First-principles data

Within DFT (PBEsol), MgZnO2 [C2/m, No. 12] (+1.5% biaxial strain in the (001) plane) is found to have a longest Mg–neighbour distance in the first coordination sphere of 2.142 angstrom and a (001) out-of-plane strain of -1.147 %. alpha-Ga4GeO8 (+1% biaxial strain in the (010) plane) was studied in GFN1-xTB (tight binding), where its total energy per atom referenced to zero strain equals 1.213 meV per atom and its direction-averaged in-plane stress σ_ip (positive for tension) equals 1.709 GPa. W2TiVO8 [Pmmm, No. 47] was studied in DFT (PBE) (remark: doubtful), where its formation enthalpy equals -2.27 eV per atom. Within DFT (PBE), GeV4C4Sn [Imm2, No. 44] is found to have a net spin moment of 0.24 μB per atom.